Computed values

- Hf3SiO8 in I-42m: PBEsol (remark: doubtful: two programs disagree under PBEsol) formation energy per atom -3.36 eV per atom
- MoRuHg in I4mm: HSE06 lowest zone-centre optic mode frequency (negative when imaginary) 77.16 cm^-1
- BeHgGe2P4 in I-4: HISS mean atomic volume 19.5 A^3/atom
- Ti3NbCu2Al6 in R3m: PET-OMat-S (machine-learned potential) transverse acoustic velocity vT in polycrystalline form 4.420 km/s, elastic Debye temperature θD 584.8 K